Calculated properties

Task: estimate the r²SCAN result for Na on Zn's site next to S on O's site in wurtzite ZnO in P63mc (charge +3) (remark: such values missed their lab check, which had only other elements).
Answer: Zn 2p XPS binding energy shift from the pristine host (initial-state approximation, one atom 3.1 Å away from the defect center) 1.62 eV, Zn 2p XPS binding energy shift from the pristine host (initial-state approximation, one atom 3.3 Å away from the defect center) 2.07 eV, Zn 2p XPS binding energy shift from the pristine host (initial-state approximation, one atom 3.4 Å away from the defect center) 2.08 eV, initial-state contribution to the Zn 2p XPS binding-energy shift from the pristine crystal, averaged over 2 atoms 3.6 Å from the defect centre 0.91 eV and initial-state contribution to the Zn 2p XPS binding-energy shift from the pristine crystal, averaged over 2 atoms 4.1 Å from the defect centre 2.44 eV